Calculated properties

r²SCAN+rVV10 gives the Hf_Ga defect in ordered Ga0.5Al0.5Sb (space group P-4m2, tetragonal) (alloy with an ordered atomic arrangement) a shortest Hf–Sb bond length, q = +1 of 2.78 Å, a Δr(Hf) from the lattice site, q = +1 of 0.06 Å, a shortest Hf–Sb bond length, q = 0 of 2.78 Å and a Δr(Hf) from the lattice site, q = 0 of 0.03 Å.